crystal & space group & method & remark & mixing energy relative to Nb$_2$VCr and Nb$_2$ZrCr in the P4/mmm structure [meV/atom] \\
\hline
Nb6Zr2VCr3 & Cmmm & SOGGA11 & doubtful: it includes the strain energy of another functional's geometry & 26.11 \\